First-principles data

pristine InP (110) facet, Ti atom (in Cl3Ti; bonded to 3 Cl, and to P of the surface) of the adsorbed product of the step TiCl4 → TiCl3* + Cl*, θ = 0.68 nm⁻² by r2SCAN+rVV10 (remark: the product may have lower forms) -> shortest Ti–Cl bond 2.16 Å, maximum Ti–Cl bond length 2.23 Å, adsorbate–surface Ti–P bond length 2.34 Å, height above the topmost non-hydrogen atom of the adsorbate-free surface 1.6 Å